Computed values

When YRhP (Pnma, orthorhombic) is calculated with BEEF-vdW, the formation energy per atom is -1.24 eV/atom.
When Sr2TaSbO6 (Pc) (no spin) is calculated with r²SCAN, the formation energy per atom is -2.74 eV/atom.
We ran r²SCAN on Ti$_{2}$VFe$_{4}$Al (P4/mmm, tetragonal) and found that its formation energy per atom is -0.21 eV/atom.
We ran r2SCAN+U on inverse spinel NiAl$_{2}$O$_{4}$ (Imma, orthorhombic) and found that its formation energy per atom is -2.73 eV/atom. Measurements on NiAl2O4 (Fd-3m) find a formation enthalpy of -1915.9 kJ/mol, or -2.8367 eV/atom (298 K).
We ran r²SCAN on α-Fe and found that its formation energy per atom is 0.00 eV/atom.
When Ta3Ir3ZnSb2 (Imm2) is calculated with r²SCAN, the formation energy per atom is -0.55 eV/atom.
We ran r²SCAN on Sr$_{7}$Cl$_{2}$F$_{12}$ (P-6, hexagonal) and found that its formation energy per atom is -4.05 eV/atom.
We ran r2SCAN+rVV10 on CsNaTe (P4/nmm, tetragonal) and found that its formation energy per atom is -1.24 eV/atom.
We ran r2SCAN+rVV10 on CsIF2 (R-3m) and found that its formation energy per atom is -2.03 eV/atom.
We ran r2SCAN+rVV10 on layered perovskite Sr$_{2}$MoO$_{4}$ and found that its formation energy per atom is -2.81 eV/atom.
When NiNb$_{2}$S$_{5}$ (Cmcm, orthorhombic) is calculated with r2SCAN+rVV10, the formation energy per atom is -1.04 eV/atom.
When Li$_{3}$As (P6$_{3}$/mmc, hexagonal) is calculated with HSE, the formation energy per atom is -0.80 eV/atom. In experiments on Li3As (P63/mmc), the formation enthalpy is -340 kJ/mol, or -0.881 eV/atom.